We ran DFT (r2SCAN) on a Zn atom (bonded to 4 O; to 5 O without the defect; 4.00 Å from the defect) at an O vacancy holding one H (charge +1; as H on metal; the missing O was bonded to 2 In and 1 Ga; nearest metals In at 2.0 Å, Ga at 2.0 Å, In at 2.1 Å, Ga at 3.0 Å and In at 3.5 Å) in InGaZnO4 (amorphous, low density, 5.24 g/cm³) (remark: such values missed their lab check; a learned potential made the glass) and found that its ⁶⁷Zn quadrupolar coupling constant C_Q is 22.8 MHz and its electric field gradient asymmetry parameter is 0.42.